DFT results

Hf2NbTi2C5 (space group R-3m), Ag substituting for Ti, 1 in 8; r2SCAN; density of states N(E) averaged over approximately EF ± 0.4 eV 0.282 states/eV per atom
SbSnTe₃ (space group P1̄), neutral antisite Sb on the Sn sublattice (Sb(Sn)), supercell size: 30 atoms; HSE06; density of states N(E) averaged over approximately EF ± 0.4 eV 0.342 states/eV per atom
AsHf (space group R3m), neutral interstitial Hf (Hfᵢ), supercell size: 28 atoms; optB88-vdW; density of states N(E) averaged over approximately EF ± 0.4 eV 0.429 states/eV per atom
vanadium sesquioxide (space group R3̄), vanadium-site Ti (Ti(V)) (site 2 of 3), 6.25% Ti doping; r2SCAN (remark: doubtful: it relaxed to a cell whose proportions differ from the given one's by over 8%); density of states N(E) averaged over approximately EF ± 0.4 eV 0.398 states/eV per atom; spin polarization near the Fermi level 81.47 %; net spin magnetization integrated over the cell 23 μ_B; highest spin moment of any atom 1.846 μ_B
Cu₂Pt₃ (space group C2/m); HISS (remark: doubtful: the k-mesh, or the interpolation on it, may be too coarse); density of states N(E) averaged over approximately EF ± 0.4 eV 0.515 states/eV per atom
Al₄MnPt₃Y₂ (space group P4̄m2), neutral antisite Mn on the Pt sublattice (Mn(Pt)) (4-fold site), supercell size: 30 atoms; HSE12s; density of states N(E) averaged over approximately EF ± 0.4 eV 0.479 states/eV per atom; spin polarization near the Fermi level 0.27 %; net spin magnetization integrated over the cell 16.22 μ_B; highest spin moment of any atom 4.351 μ_B
IrSrZn₂ (space group P6₃/mmc), Zn-site Li (Li(Zn)), substituted fraction x = 1/16; LDA; density of states N(E) averaged over approximately EF ± 0.4 eV 0.500 states/eV per atom
AgCu4 (space group I4/mmm), Ni substituting for Cu (next to 12 Cu), 1 in 20; r2SCAN; density of states N(E) averaged over approximately EF ± 0.4 eV 0.307 states/eV per atom
HfS₂SnTe₂ (space group P3m1), neutral antisite Te on the S sublattice (Te(S)) (site 1 of 4), supercell size: 36 atoms; rev-vdW-DF2; density of states N(E) averaged over approximately EF ± 0.4 eV 0.348 states/eV per atom
Mo2Ga2C (space group P63/mmc), Fe substituting for Mo, 1 in 16; PBEsol; density of states N(E) averaged over approximately EF ± 0.4 eV 0.432 states/eV per atom; spin polarization near the Fermi level -0.71 %; net spin magnetization integrated over the cell 1.577 μ_B; highest spin moment of any atom 1.589 μ_B
Ca₃Ga₂Ge₂ (space group Immm), neutral interstitial Ga (Gaᵢ), supercell size: 35 atoms; HSEsol; density of states N(E) averaged over approximately EF ± 0.4 eV 0.225 states/eV per atom
Se₄Ta₂Te₂W (space group P3m1), Te-site S (S(Te)) (site 1 of 2), substituted fraction x = 1/8; r2SCAN+rVV10 (remark: doubtful: the cells may differ in a second way, such as a distortion that only some of them made, so their differences needn't come from the stated change); density of states N(E) averaged over approximately EF ± 0.4 eV 0.480 states/eV per atom
CaRhCoP2 (space group I-4m2), neutral Co-on-Rh antisite, 25-atom cell; r2SCAN; density of states N(E) averaged over approximately EF ± 0.4 eV 0.426 states/eV per atom; spin polarization near the Fermi level 19.24 %; net spin magnetization integrated over the cell 6.633 μ_B; highest spin moment of any atom 1.117 μ_B
BaZnSn (space group Cmc21); r2SCAN; density of states N(E) averaged over approximately EF ± 0.4 eV 0.278 states/eV per atom
tetratantalum hafnium pentacarbide (space group I4/m), C-site B (B(C)) (next to 2 Hf and 4 Ta), substituted fraction x = 1/15; r2SCAN+D3(BJ)+SOC; density of states N(E) averaged over approximately EF ± 0.4 eV 0.281 states/eV per atom
Bi₂PdZr₆ (space group P31m), neutral vacancy on the Zr sublattice (V(Zr)) (13-fold site), supercell size: 27 atoms; HSE06; density of states N(E) averaged over approximately EF ± 0.4 eV 0.634 states/eV per atom